Simulation summary

Task: estimate the PET-OMat-S (machine-learned potential) result for tetragonal CaMgAl (P4/nmm) (2 GPa).
Answer: mean atomic volume 25.0 Å3/atom

Q: What does optB88-vdW give for hexagonal La2CuSi3 (P-6m2)?
A: The mean atomic volume is 21.8 Å3/atom.

Q: What does HSEsol give for tetragonal HfTaInAl (P4mm)?
A: The mean atomic volume is 18.4 Å3/atom.

Q: What does DFT-PBEsol give for Cs2NaLiSe2 (P-4m2)?
A: The mean atomic volume is 30.5 Å3/atom.

Task: estimate the DFT-HSE06 result for tetragonal Cd2SnGeAs4 (I-4).
Answer: mean atomic volume 26.8 Å3/atom

Task: estimate the DFT-PBEsol result for half-Heusler ScPtSb.
Answer: mean atomic volume 20.9 Å3/atom

Task: estimate the optB86b-vdW result for Ta4Co3 (P6/mmm).
Answer: mean atomic volume 14.4 Å3/atom

Task: estimate the DFT-HSE06 result for HfNH (F-43m).
Answer: mean atomic volume 10.1 Å3/atom

Q: What does DFT-PBEsol give for Ir2CoAl3 (P-3m1)?
A: The mean atomic volume is 12.8 Å3/atom.

Task: estimate the DFT-r2SCAN result for K2PtTe2 (Immm).
Answer: mean atomic volume 32.7 Å3/atom

Q: What does SevenNet-0 (machine-learned potential) give for hexagonal CsBaCO3F (P-6m2)?
A: The mean atomic volume is 20.6 Å3/atom.

Q: What does DFT-r2SCAN give for zinc-blende BeSe (F-43m)?
A: The mean atomic volume is 17.2 Å3/atom.

Q: What does HSE06+D3(BJ) give for monoclinic Bi2Sb2S2TeSe3 (Cm)?
A: The mean atomic volume is 26.5 Å3/atom.

Q: What does DFT-r2SCAN give for Li3H2F (P-3m1)?
A: The mean atomic volume is 8.0 Å3/atom.

Q: What does r²SCAN+rVV10 give for Nb2S (P4/nmm) (+2% uniaxial strain along [110])?
A: The mean atomic volume is 17.3 Å3/atom.

Q: What does DFT-HSE06 give for Ga4BAs3Sb2 (Cm)?
A: The mean atomic volume is 22.9 Å3/atom.